At the HSE level, Ga3Sc4N7 [Immm] shows a theoretical Eg^dir of 2.353 eV.

At the DFT-LDA level, SnSb2S2Te2 [R3m] shows a formation energy from the elements of -0.25 eV/atom.

At the r²SCAN level, ZrScMg [P4/nmm] shows an electronic DOS in a window of about ±0.2 eV centered on the Fermi energy of 0.837 states/eV per atom, a Drude ħω_p (rms average over x, y and z) of 3.321 eV, a ħω_p,ab of 3.841 eV, a Drude ħω_p (c-axis component) of 1.892 eV, a directionally averaged resistivity–mean free path product of 18.27 10⁻¹⁶ Ω m² and a ρλ perpendicular to the c-axis of 13.80 10⁻¹⁶ Ω m².

At the GGA-PBEsol level, Zn5CaS4Se2 [P3m1] shows a harmonic average of the effective mass of holes over crystal directions of 0.502 m0.